Calculated properties

Within DFT (PBE), MnIr6Zn5C3 (Pmma) is found to have a net magnetic moment of 0.00 μB/atom.
Within SevenNet-0 (machine-learned potential), ordered CdSe0.5S0.5 (P-4m2) (under biaxial strain of +1.5% in the (001) plane) is found to have a volume of 28.3 Å³/atom.
Within SevenNet-l3i5 (machine-learned potential), Na8GaNbO8 (C2/m) (remark: without LO-TO splitting) is found to have a highest zone-center phonon frequency of 722 cm-1.
NaCu3O2 (R-3m) (at 2.5 GPa) was studied in PET-OMAD-S (machine-learned potential), where its volume equals 13.9 Å³/atom.
Within vdW-DF, cubic SrTiO3 (Pm-3m) (uniaxially strained by +2% along [001]) (remark: doubtful) is found to have a hole mass (harmonic mean over directions) of 1.259 m_e.
GaB5N5P (P3m1) was studied in DFT-LDA, where its density of states within about 0.4 eV of the Fermi level equals 0.136 states/eV per atom.
Fe2CoNi (P4/mmm) (under biaxial strain of +1% in the (001) plane) was studied in MEAM (force field), where its energy relative to the unstrained cell equals 0.802 meV/atom and its mean in-plane stress, positive in tension equals 1.148 GPa.
Within MACE-MPA-0 (machine-learned potential), SnGe4C (P21) is found to have a volume of 20.3 Å³/atom.
TaInS2 (P63/mmc) was studied in DFT (PBE), where its volume equals 21.6 Å³/atom.
HfWTi2O8 (Pmmm) was studied in DFT (PBEsol) (remark: doubtful), where its density of states within about 0.4 eV of the Fermi level equals 0.408 states/eV per atom and its spin polarisation near the Fermi level equals 27.80 %.
Within DFT (PBE), Mn3As2P10 (P21/c) is found to have a volume of 15.6 Å³/atom.
Within r2SCAN meta-GGA, Ta5NbN3 (Cm) (under biaxial strain of -1% in the (001) plane) is found to have a density of states within about 0.2 eV of the Fermi level of 0.330 states/eV per atom, an energy relative to the unstrained cell of 4.270 meV/atom and a mean in-plane stress, positive in tension of -4.939 GPa.
Within DFT (PBEsol), CdZnH2F2 (Cmmm) (on the lattice of MgZnH2F2) is found to have a mean distance to the nearest neighbour of 1.884 Å and a mean distance from the Cd site to its 6 nearest neighbours of 2.071 Å.
InVAs2I2 (Cm) was studied in PBE+D3(BJ), where its largest spin moment on one atom equals 0.872 μB.
Within LAK, NaLaHfTiO6 (F-43m) (remark: doubtful) is found to have a mean electron effective mass of 0.69 m_e.
Within GFN1-xTB (tight binding), TaW6 (C2/m) (-3.6% biaxial strain in the (001) plane, other dimensions held) is found to have an energy relative to the unstrained cell of 117.6 meV/atom and a mean in-plane stress, positive in tension of -35.44 GPa.